First-principles data

tetragonal Hf2NbCN2 [I4mm] by PET-OMat-S (machine-learned potential) → bulk modulus K 257 GPa
tetragonal ZrTiNi2Cu2In2 [P-4m2] by MACE-MPA-0 (machine-learned potential) → bulk modulus K 131 GPa
TiRhP [F-43m] by DFT-LDA → bulk modulus K 199 GPa
tetragonal MgNb2Si2 [P4/mbm] by DFT (PBEsol) → bulk modulus K 154 GPa